* Sr2NiRuO6 (strontium nickel ruthenium oxide) (No. 128): r²SCAN+U E_f -2.1 eV/atom
* ordered Mg0.5Zn0.5 (No. 221): r2SCAN E_f -0.1 eV/atom [expt.: MgZn (phase not stated): formation enthalpy -17.6 kJ/mol]
* Ta2RhPt intermetallic (No. 65): r2SCAN E_f -0.6 eV/atom
* Cd2FeSbO6 (No. 146): r²SCAN+U E_f -1.6 eV/atom
* Mg2HfPd3 (P4/mmm): r2SCAN E_f -0.7 eV/atom
* La3Cu3Bi4 intermetallic (No. 220): r²SCAN+rVV10 E_f -0.8 eV/atom
* elpasolite Na2LiAlH6: r2SCAN E_f -0.3 eV/atom
* C6H10Cl4CuN8 (No. 14): r²SCAN+rVV10 E_f -0.1 eV/atom
* LaMgSi (lanthanum magnesium silicide) (No. 139): r2SCAN E_f -0.6 eV/atom
* C15H12BrClN2O3 (Cc): r²SCAN+rVV10 E_f -0.2 eV/atom
* Pd4Cu3Au intermetallic (No. 51): r2SCAN E_f -0.1 eV/atom
* Hg5I2 (mercury iodide) (No. 12): r²SCAN+rVV10 E_f -0.2 eV/atom
* LiFeAlF6 (lithium iron aluminum fluoride) (No. 102): r²SCAN+U E_f -3.3 eV/atom
* Ta3Cr8In intermetallic (No. 156): r2SCAN E_f 0.2 eV/atom
* BaNi2Al5 intermetallic (No. 71): r2SCAN E_f -0.5 eV/atom
* In3CrS6 (indium chromium sulfide) (No. 146): r2SCAN E_f -0.8 eV/atom
* LiCaPb intermetallic (No. 187): r2SCAN E_f -0.6 eV/atom
* Ag6AmF12 (silver americium fluoride) (No. 2): r2SCAN E_f -1.8 eV/atom
* YNiSi3 (yttrium nickel silicide) (No. 65): r2SCAN E_f -0.7 eV/atom
* BaSbO2I (Cmcm): r²SCAN+rVV10 E_f -2.1 eV/atom
* TaWPd6 (Pmm2): r2SCAN E_f -0.2 eV/atom
* Li2Cu2Br5 (lithium copper bromide) (No. 2): r²SCAN+rVV10 E_f -0.9 eV/atom
* LiTlPbF6 (lithium thallium lead fluoride) (No. 149): r2SCAN E_f -2.4 eV/atom
* Au3In2Ge (Cmc21): r2SCAN E_f -0.1 eV/atom